Relaxed structures from a DFT study of the reaction Si3H8* → SiH3SiH2SiH2* + H* on Si-terminated tetragonal MoSi2(112) precovered with 3.6 (Cp) per nm²

They can include metastable forms and reference structures, such as a clean host or a free molecule. Learned potentials proposed many of the starting structures, and made any amorphous part.

A slab (C30H30Mo32Si80), relaxed in rev-vdW-DF2 with the first 64 atoms held:
172
Lattice="12.8556 0 0 -0.0108 12.8556 0 0 0 30" pbc="T T F"
Si 0.033 0.033 6
Si 6.461 0.033 6
Si 3.244 3.247 6
Si 9.672 3.247 6
Si 0.028 6.461 6
Si 6.456 6.461 6
Si 3.239 9.675 6
Si 9.667 9.675 6
Si 4.03 0.817 6.673
Si 10.458 0.817 6.673
Si 0.814 4.031 6.673
Si 7.242 4.031 6.673
Si 4.025 7.245 6.673
Si 10.453 7.245 6.673
Si 0.808 10.459 6.673
Si 7.236 10.459 6.673
Mo 1.63 1.631 7.321
Mo 8.058 1.631 7.321
Mo 4.841 4.845 7.321
Mo 11.269 4.845 7.321
Mo 1.624 8.059 7.321
Mo 8.052 8.059 7.321
Mo 4.836 11.273 7.321
Mo 11.263 11.273 7.321
Si 5.657 2.445 7.968
Si 12.085 2.445 7.968
Si 2.44 5.659 7.968
Si 8.868 5.659 7.968
Si 5.652 8.873 7.968
Si 12.079 8.873 7.968
Si 2.435 12.087 7.968
Si 8.863 12.087 7.968
Si 0.015 0.015 8.641
Si 6.443 0.015 8.641
Si 3.226 3.229 8.641
Si 9.654 3.229 8.641
Si 0.01 6.443 8.641
Si 6.438 6.443 8.641
Si 3.221 9.657 8.641
Si 9.649 9.657 8.641
Mo 4.042 0.829 9.289
Mo 10.47 0.829 9.289
Mo 0.826 4.043 9.289
Mo 7.253 4.043 9.289
Mo 4.037 7.257 9.289
Mo 10.465 7.257 9.289
Mo 0.82 10.471 9.289
Mo 7.248 10.471 9.289
Si 1.642 1.643 9.937
Si 8.069 1.643 9.937
Si 4.853 4.857 9.937
Si 11.281 4.857 9.937
Si 1.636 8.071 9.937
Si 8.064 8.071 9.937
Si 4.847 11.285 9.937
Si 11.275 11.285 9.937
Si 5.639 2.427 10.609
Si 12.066 2.427 10.609
Si 2.422 5.641 10.609
Si 8.85 5.641 10.609
Si 5.633 8.855 10.609
Si 12.061 8.855 10.609
Si 2.417 12.069 10.609
Si 8.845 12.069 10.609
Mo 0.025 0.015 11.25
Mo 6.441 0.017 11.236
Mo 3.23 3.23 11.237
Mo 3.216 9.666 11.248
Mo 9.652 3.228 11.263
Mo 0.009 6.446 11.265
Mo 6.431 6.444 11.254
Mo 9.656 9.654 11.262
Si 4.025 0.814 11.836
Si 0.808 10.449 11.84
Si 10.452 0.817 11.863
Si 0.804 4.032 11.867
Si 7.241 4.024 11.866
Si 4.022 7.237 11.869
Si 10.443 7.243 11.868
Si 7.237 10.445 11.864
Si 1.631 1.648 12.731
Si 4.853 11.27 12.732
Si 8.066 1.645 12.763
Si 11.263 4.841 12.775
Si 4.848 4.856 12.753
Si 1.628 8.056 12.758
Si 8.061 8.061 12.786
Si 11.251 11.29 12.756
Mo 5.618 2.406 13.143
Mo 12.059 2.416 13.135
Mo 2.414 5.624 13.14
Mo 8.835 5.63 13.13
Mo 5.62 8.851 13.134
Mo 8.832 12.065 13.118
Mo 12.045 8.837 13.179
Mo 2.393 12.05 13.189
Si 6.49 0.038 13.808
Si 12.843 0.076 13.847
Si 3.253 3.269 13.821
Si 6.434 6.513 13.846
Si 3.244 9.692 13.835
Si 9.661 3.267 13.875
Si 0.036 6.416 13.863
Si 9.639 9.691 13.862
Si 4.012 0.794 14.292
Si 0.661 10.495 14.299
Si 10.37 0.832 14.456
Si 0.882 3.844 14.484
Si 7.052 4.145 14.458
Si 10.443 7.148 14.472
Si 3.829 7.341 14.476
Si 7.109 10.534 14.473
H 1.431 1.314 16.202
H 1.339 7.586 16.209
H 10.839 11.2 16.214
H 5.566 3.849 16.306
C 10.334 0.557 16.386
C 1.042 3.553 16.434
C 6.648 4.068 16.377
C 10.292 7.078 16.412
C 3.611 7.388 16.441
H 5.785 10.224 16.409
C 6.817 10.613 16.404
H 9.193 7.104 16.521
H 9.248 0.457 16.557
C 1.791 2.277 16.56
H 10.537 4.819 16.571
C 2.267 8.001 16.598
H 7.431 1.955 16.735
H 12.843 3.525 16.743
H 3.711 6.323 16.694
C 11.084 12.165 16.655
H 6.306 12.792 16.83
C 10.876 5.8 16.902
H 6.545 6.272 16.934
H 7.959 8.705 16.906
C 7.445 3.002 17.037
C 1.906 4.547 17.098
C 6.976 5.294 17.141
C 4.516 8.32 17.133
H 10.839 9.193 17.056
C 7.787 9.756 17.13
C 6.927 11.93 17.075
C 11.009 1.58 17.215
C 2.985 2.528 17.181
H 1.638 5.59 17.226
C 11.022 8.127 17.163
C 2.406 9.199 17.244
H 10.689 2.619 17.271
H 5.582 8.158 17.267
H 3.761 1.792 17.401
C 3.057 3.936 17.513
H 1.599 9.899 17.464
C 12.102 12.45 17.52
C 3.798 9.395 17.583
C 11.837 6.087 17.825
C 12.051 0.999 17.875
H -0.011 11.744 17.892
C 8.175 3.563 18.044
H 3.892 4.414 18.028
C 11.934 7.528 17.981
C 7.884 4.984 18.109
H 4.198 10.258 18.114
C 8.412 10.503 18.085
C 7.864 11.847 18.063
H 12.437 5.362 18.373
H 12.748 1.501 18.546
H 12.636 8.035 18.642
H 8.869 3.04 18.701
H 8.162 12.651 18.738
H 8.337 5.68 18.813
H 9.192 10.157 18.762
